Calculations on an In atom (bonded to 5 O; 3.02 Å from the defect) at interstitial H (charge -1; as a hydroxyl; nearest metals In at 2.5 Å, Zn at 2.5 Å, In at 2.6 Å, In at 2.7 Å and In at 3.0 Å) in In-Zn-O in the amorphous phase (In:Zn at. ratio 2:1) with r2SCAN (remark: not checked against measurements; a learned potential made the glass; it may ionize in a larger cell; metals trap two of the electrons, and in HSE06 such forms are almost never as stable as charge +1; without the cell's charged background, about 0.2 eV higher per unit of positive charge; with the core hole its sign may differ) yield an initial-state ΔBE(In 1s) vs. the In mean in the defect-free film of 0.07 eV and an initial-state indium 1s core-electron binding energy minus that of the same atom without the defect of -0.09 eV. With r2SCAN, we obtain for an In atom (bonded to 6 O; 2.60 Å from the defect) at an O vacancy holding two H (charge +2; as one H on metal and a hydroxyl; the missing O was bonded to 1 In and 2 Ga; nearest metals Ga at 1.9 Å, Ga at 2.2 Å, In at 2.8 Å, In at 3.4 Å and In at 3.5 Å) in amorphous In-Ga-Zn-O (In:Ga:Zn = 3:1:1) (remark: not checked against measurements; a learned potential made the glass; without the cell's charged background, about 0.2 eV higher per unit of positive charge; with the core hole its sign may differ) an initial-state ΔBE(In 1s) vs. the In mean in the defect-free film of 0.22 eV and an initial-state indium 1s core-electron binding energy minus that of the same atom without the defect of 0.43 eV.